Formula  Symmetry  System  Theory  Remark  Result
AgInPCl  P$\bar{6}$m2, No. 187  -  PBE  -  a 4.669 angstrom; unit-cell edge length c 5.608 angstrom; volumetric mass density 4.534 g/cm^3; average distance from each atom to its closest neighbor 2.696 angstrom; shortest P nearest-neighbour distance 2.696 angstrom; maximum first-shell bond length around phosphorus 2.804 angstrom
fcc Ag  -  +2% uniaxial strain along [001], other dimensions held  PBE  -  average distance from each atom to its closest neighbor 2.931 angstrom; shortest Ag nearest-neighbour distance 2.931 angstrom; maximum first-shell bond length around silver 2.960 angstrom
Ag3Cu3Sn2  Pmm2  -  SCAN  -  density of states within about 0.2 eV of the Fermi energy 0.271 states/eV per atom
Cd$_{8}$S$_{3}$Se$_{5}$  P2/m, No. 10  -  PBEsol  -  volume per atom 21.2 Å³ per atom
Sc$_{2}$BaSnO$_{6}$  R3, No. 146  -  PBE  -  volume per atom 13.8 Å³ per atom
Ge2BiSb3Te8  Cm  -  LDA  -  volume per atom 29.2 Å³ per atom
Y2Sc2GaN5  R3m  -1% biaxial strain in the (0001) plane  PBEsol  -  strain along the (0001) plane normal 0.518 %
CuSnO$_{2}$  -  isolated sheet, +2% uniaxial strain along a shortest lattice vector  PBEsol  doubtful  WF 5.20 eV